[PET-OMAD-S (machine-learned potential)] Ge3Si3N8 (space group R3) (remark: without LO-TO splitting): highest zone-center phonon frequency = 894 cm-1